Simulation summary

4H-ZnS (space group P6$_{3}$mc, hexagonal), -0.75% equibiaxial strain in (0001) by PBEsol -> (0001) out-of-plane strain 0.491 %
Sn2GeSeTe2 (space group P-3m1), +0.8% biaxial strain in the (0001) plane by PBEsol -> (0001) out-of-plane strain -1.208 %
Mg$_{2}$CdHg$_{3}$O$_{6}$ (space group R3, rhombohedral), +1% equibiaxial strain in (0001) by PBEsol -> (0001) out-of-plane strain -1.022 %
2H-GaP, -0.5% equibiaxial strain in (0001) by PBE -> (0001) out-of-plane strain 0.176 %
Ni7Si4 (space group P-6m2), +0.5% biaxial strain in the (0001) plane by PBEsol -> (0001) out-of-plane strain -0.299 %
ordered Sn$_{0.375}$Si$_{0.625}$ (space group R3m, rhombohedral), +1.6% equibiaxial strain in (0001) by LDA -> (0001) out-of-plane strain -0.741 %
TiMoS$_{4}$ (space group P-6m2, hexagonal), -3% equibiaxial strain in (0001) by PBE+D3(BJ) -> (0001) out-of-plane strain 0.990 %
NbMoCN (space group P3m1, trigonal), +2.4% equibiaxial strain in (0001) by PBE -> (0001) out-of-plane strain -1.150 %
Ru3PtNi3Ge4 (space group P3m1), -0.75% biaxial strain in the (0001) plane by PBEsol -> (0001) out-of-plane strain 0.854 %
InFeO3 (space group P63/mmc), -1% biaxial strain in the (0001) plane by PBEsol -> (0001) out-of-plane strain 0.900 %
Li$_{2}$HfMoO$_{6}$ (space group R3, rhombohedral), -0.8% equibiaxial strain in (0001) by PBEsol -> (0001) out-of-plane strain 0.209 %
PbGe4Se3Te2 (space group R3m), -1.2% biaxial strain in the (0001) plane by r2SCAN -> (0001) out-of-plane strain 1.783 %